{"formula": "cubic lanthanum hexaboride", "sg": "Pm-3m", "xc": "PBEsol", "density of states within about 0.2 eV of the Fermi level [states/eV per atom]": 0.125}
{"formula": "orthorhombic CoNiSi2", "sg": "Pmm2", "case": "[001] axis strained by -1.5%, remaining dimensions unchanged", "xc": "PBEsol", "density of states within about 0.2 eV of the Fermi level [states/eV per atom]": 0.402, "mean Fermi velocity [10⁵ m/s]": 3.704, "spin polarisation near the Fermi level [%]": -21.71, "largest spin moment on one atom [μB]": 0.268, "energy relative to the unstrained cell [meV/atom]": 3.574, "uniaxial stress, positive in tension [GPa]": -6.840}
{"formula": "15R-carborundum", "sg": "R3m", "xc": "PBEsol", "density of states within about 0.2 eV of the Fermi level [states/eV per atom]": 0.127}
{"formula": "bcc Fe", "sg": "Im-3m", "experiment": "ordered moment = 2.2 μB (for Fe, polarized neutron diffraction)", "xc": "r2SCAN", "density of states within about 0.2 eV of the Fermi level [states/eV per atom]": 0.719, "mean Fermi velocity [10⁵ m/s]": 4.362, "spin polarisation near the Fermi level [%]": -45.22, "largest spin moment on one atom [μB]": 2.661}
{"formula": "tetragonal ScAlP2", "sg": "P4/mmm", "xc": "PBE", "density of states within about 0.2 eV of the Fermi level [states/eV per atom]": 0.175, "mean Fermi velocity [10⁵ m/s]": 5.999}
{"formula": "PbTi2SnS6", "sg": "P4/mmm", "xc": "PBE", "density of states within about 0.2 eV of the Fermi level [states/eV per atom]": 0.291}
{"formula": "cubic In3GaP4", "sg": "I-43m", "xc": "PW91", "density of states within about 0.2 eV of the Fermi level [states/eV per atom]": 0.349}
{"formula": "orthorhombic PbHgSSe", "sg": "Pmm2", "xc": "PBEsol", "density of states within about 0.2 eV of the Fermi level [states/eV per atom]": 0.201, "mean Fermi velocity [10⁵ m/s]": 6.139}
{"formula": "cubic molybdenum", "sg": "Im-3m", "case": "under 10 GPa pressure", "xc": "LDA (VWN)", "density of states within about 0.2 eV of the Fermi level [states/eV per atom]": 0.627, "mean Fermi velocity [10⁵ m/s]": 8.107}
{"formula": "tetragonal CoAl4", "sg": "I4/m", "case": "[001] axis strained by +1.6%, remaining dimensions unchanged", "xc": "LDA", "density of states within about 0.2 eV of the Fermi level [states/eV per atom]": 0.483}
{"formula": "A15 V3Pt", "sg": "Pm-3n", "xc": "PBEsol", "density of states within about 0.2 eV of the Fermi level [states/eV per atom]": 1.409}
{"formula": "orthorhombic VW2", "sg": "Fmmm", "case": "(001) biaxial strain, ε∥ = +1.6%, ε⊥ = 0", "xc": "LDA+SOC", "density of states within about 0.2 eV of the Fermi level [states/eV per atom]": 0.547, "mean Fermi velocity [10⁵ m/s]": 6.081}
{"formula": "orthorhombic MnVP2", "sg": "Pmn2_1", "xc": "r2SCAN", "density of states within about 0.2 eV of the Fermi level [states/eV per atom]": 0.656}
{"formula": "WNbS2Te2", "sg": "P-6m2", "xc": "PBE", "density of states within about 0.2 eV of the Fermi level [states/eV per atom]": 0.684}
{"formula": "rhombohedral AuScSTe", "sg": "R3m", "xc": "AM05", "remark": "doubtful", "density of states within about 0.2 eV of the Fermi level [states/eV per atom]": 0.043}
{"formula": "monoclinic SnSi6C3", "sg": "Cm", "case": "shear strain of +3.6% between the [100] and [010] directions", "xc": "PBEsol", "density of states within about 0.2 eV of the Fermi level [states/eV per atom]": 0.219, "energy relative to the unstrained cell [meV/atom]": 2.678, "shear stress [GPa]": 1.801}
{"formula": "hexagonal Ta2NbP3", "sg": "P-6", "xc": "PW91", "density of states within about 0.2 eV of the Fermi level [states/eV per atom]": 0.400}
{"formula": "monoclinic Si4GeC2Sn", "sg": "Pm", "case": "(100) in-plane biaxial strain of +4.5%", "xc": "PBEsol", "density of states within about 0.2 eV of the Fermi level [states/eV per atom]": 0.239}
{"formula": "L12 MnZn3", "case": "fixed VZn3 cell", "experiment": "unstrained MnZn3 (α): ordered moment = 2.5 μB (for Mn, neutron diffraction)", "xc": "PBE", "density of states within about 0.2 eV of the Fermi level [states/eV per atom]": 0.581, "mean Fermi velocity [10⁵ m/s]": 4.973, "spin polarisation near the Fermi level [%]": -31.99, "largest spin moment on one atom [μB]": 2.928}
{"formula": "tetragonal NiMo", "sg": "P4/mmm", "xc": "PBE", "density of states within about 0.2 eV of the Fermi level [states/eV per atom]": 1.095, "mean Fermi velocity [10⁵ m/s]": 3.816}
{"formula": "rhombohedral Ru2CoNiAl4", "sg": "R-3m", "case": "under uniaxial strain of +3.6% in the [0001] direction", "xc": "PBEsol", "density of states within about 0.2 eV of the Fermi level [states/eV per atom]": 0.228}
{"formula": "tetragonal Hf2ZrTi2N5", "sg": "I4/mmm", "xc": "PBE", "density of states within about 0.2 eV of the Fermi level [states/eV per atom]": 0.395}
{"formula": "CaGa4", "sg": "I4/mmm", "xc": "LDA (VWN)", "density of states within about 0.2 eV of the Fermi level [states/eV per atom]": 0.249}
{"formula": "rhombohedral SnGe2Si2", "sg": "R3m", "case": "(0001) in-plane biaxial strain of -3.6%", "xc": "PBE", "remark": "doubtful: this method may have relaxed the cell to another structure than the given one", "density of states within about 0.2 eV of the Fermi level [states/eV per atom]": 0.366, "energy relative to the unstrained cell [meV/atom]": 25.75, "mean in-plane stress, positive in tension [GPa]": -0.723}
{"formula": "Cr2O3S3", "sg": "Cmm2", "xc": "PBE+D3(BJ)", "remark": "doubtful", "density of states within about 0.2 eV of the Fermi level [states/eV per atom]": 0.202, "spin polarisation near the Fermi level [%]": 65.87}
{"formula": "rhombohedral Fe4PbSi3", "sg": "R3", "xc": "revTPSS", "density of states within about 0.2 eV of the Fermi level [states/eV per atom]": 0.740, "spin polarisation near the Fermi level [%]": -76.16, "largest spin moment on one atom [μB]": 1.514}
{"formula": "cubic SrSn3", "sg": "Pm-3m", "xc": "MS2", "remark": "doubtful", "density of states within about 0.2 eV of the Fermi level [states/eV per atom]": 0.372, "mean Fermi velocity [10⁵ m/s]": 4.994}
{"formula": "tetragonal EuFe2PAs", "sg": "I4mm", "case": "under uniaxial strain of -1.6% in the [100] direction", "xc": "r2SCAN+rVV10", "remark": "doubtful", "density of states within about 0.2 eV of the Fermi level [states/eV per atom]": 0.838, "spin polarisation near the Fermi level [%]": 24.72}
{"formula": "eta-Cu2In", "xc": "revPBE", "density of states within about 0.2 eV of the Fermi level [states/eV per atom]": 0.215}
{"formula": "TaMo2CN2", "sg": "P-6m2", "case": "on the lattice of TaNb2CN2", "xc": "rSCAN", "density of states within about 0.2 eV of the Fermi level [states/eV per atom]": 0.311}
{"formula": "Ni2GeSi", "sg": "Pmn21", "xc": "rSCAN", "density of states within about 0.2 eV of the Fermi level [states/eV per atom]": 0.292}
{"formula": "TiMoTe4", "case": "two-dimensional (2D) nanosheet, uniaxial strain of +2% parallel to the shortest primitive vector", "xc": "rev-vdW-DF2", "density of states within about 0.2 eV of the Fermi level [states/eV per atom]": 0.748}